Computed values

## BiNbO4 (space group P-1), Zn substituting for Bi (6-fold site), 1 in 4
r²SCAN results
net spin magnetization integrated over the cell: 1 μB
largest local magnetic moment (spin contribution): 0.202 μB

## V₃Mo₄ (space group No. 139), (100) surface, slab thickness = 4.6 Å
r²SCAN results
work function: 3.97 eV

## La2HfO5 (space group C2/c), Cl substituting for O (site 1 of 3), 2.5% Cl
GGA-PBEsol results
net spin magnetization integrated over the cell: 1 μB
largest local magnetic moment (spin contribution): 0.054 μB

## MgLa₂Co₂ (space group No. 71), (010) surface, slab thickness = 8.6 Å
r²SCAN results
surface energy per unit area: 0.95 J/m²

## Hf₂ZnC (space group No. 63), (001) surface, slab thickness = 6.7 Å
HSE06 results
remark: doubtful: it includes the strain energy of another functional's geometry
surface energy per unit area: 1.82 J/m²

## MnRu2As (space group P4/mmm), neutral Mn vacancy, 32-atom cell, from the pure elements
GGA-PBEsol results
E_form: 0.56 eV

## PtPd₄Se₈ (space group No. 166), point defect Mo(Pd) (site 1 of 2), doped with 25% molybdenum
r²SCAN results
remark: doubtful: the cells may differ in a second way, such as a distortion that only some of them made, so their differences needn't come from the stated change
average bond length at the dopant site (6 nearest neighbors): 2.569 Å

## InTeS (space group No. 63), (110) surface, slab thickness = 11.3 Å
mBEEF results
DOS within ~0.2 eV of EF: 0.221 states/eV per atom

## Ta₂Rh₃ (space group No. 43), (010) surface, slab thickness = 6.6 Å
HSE12s results
DOS within ~0.2 eV of EF: 0.659 states/eV per atom

## ordered GeS₀.₅Te₀.₅ (space group No. 26), atomically thin sheet, 4 ML
rVV10 results
cleavage energy Ecl: 0.53 J/m²

## NaLiMn₃Te₄ (space group No. 8)
rev-vdW-DF2 results
largest local magnetic moment (spin contribution): 4.202 μB

## Na₂MgSnSe₄ (space group No. 82)
r²SCAN results
lowest zone-centre optic mode frequency (negative when imaginary): 55.89 cm⁻¹

## AuTlBr₄ (space group No. 12), atomically thin sheet, 1 layer thick
rVV10 results
VBM depth below vacuum: 6.65 eV

## Pd6NiAu2Sn6 (space group P3m1), Ga substituting for Sn (site 4 of 6), 1 in 18
r²SCAN results
unit-cell parameter a: 4.403 Å
lattice parameter c: 16.73 Å
average bond length at the dopant site (6 nearest neighbors): 2.573 Å
per-atom volume change ΔV/V0: -0.997 %

## ScAu4 (space group I4/m), (001) surface, 4.0 Å film
r2SCAN+SOC results
work function: 4.48 eV

## Mg3ZnAl (space group C2/m)
OFR2 results
DOS within ~0.2 eV of EF: 0.321 states/eV per atom

## Y₄BiTe₃ (space group No. 65)
SOGGA11 results
E_form: -1.60 eV per atom

## ScCuGa₂ (space group No. 63), (010) surface, slab thickness = 9.6 Å
HSE06 results
work function: 3.71 eV

## Cu2NiSiO5 (space group C2/m)
r2SCAN+rVV10 results
net magnetic moment μ: 0.44 μB/atom

## MgNiSi (space group I4/mmm), neutral Si vacancy, 30-atom cell
GGA-PBEsol results
DOS within ~0.4 eV of EF: 0.503 states/eV per atom

## ordered W₅Ge₀.₅Si₂.₅ (space group No. 5)
r²SCAN results
DOS within ~0.4 eV of EF: 0.541 states/eV per atom

## Mg₂LaPd₂ (space group No. 139), (100) surface, slab thickness = 4.1 Å
r²SCAN results
surface energy per unit area: 1.02 J/m²

## SeS (space group P212121), As substituting for S (site 2 of 2), 1 in 16
optB88-vdW results
net spin magnetization integrated over the cell: 1 μB
largest local magnetic moment (spin contribution): 0.233 μB

## InBi4Se7 (space group P-3m1), neutral In interstitial, 36-atom cell
r2SCAN+D3(BJ) results
DOS within ~0.4 eV of EF: 0.251 states/eV per atom

## CaTlSbCl₆ (space group No. 149), (112̄0) surface, slab thickness = 10.5 Å
r²SCAN results
electron affinity χ: 3.60 eV

## HfPtGe (space group No. 62), neutral point defect Ge(Pt), 24-atom cell, chemical potentials of the pure elements
HSE06 results
remark: doubtful: it includes the strain energy of another functional's geometry
E_form: 3.36 eV

## Co₄Ni₃Pt₃ (space group No. 65)
r²SCAN results
ρ: 13.52 g/cm^3
mean nearest-neighbor separation: 2.551 Å
unit-cell parameter a: 3.667 Å
lattice parameter b: 18.67 Å
lattice parameter c: 3.578 Å
average distance d_avg from Pt to the 12 nearest atoms: 2.599 Å

## In₂SnSe (space group No. 122), (110) surface, slab thickness = 4.5 Å
GGA-PBEsol results
surface energy per unit area: 0.32 J/m²

## nickel phosphorus triselenide (NiPSe₃) (space group No. 12), atomically thin sheet, 2 ML
r2SCAN+rVV10 results
remark: not the ground state
largest local magnetic moment (spin contribution): 1.366 μB

## 3R-YCuO₂, point defect P(O), 1 out of 26
MACE-MPA-0 (machine-learned potential) results
energy of substitution: 5.99 eV

## PdPb₄ (space group No. 68)
LAK results
DOS within ~0.4 eV of EF: 0.439 states/eV per atom

## stannite CZGeS (space group No. 121), point defect W(Cu), 1 out of 8
r²SCAN results
unit-cell parameter a: 5.331 Å
lattice parameter c: 10.73 Å
average bond length at the dopant site (4 nearest neighbors): 2.282 Å
per-atom volume change ΔV/V0: 2.953 %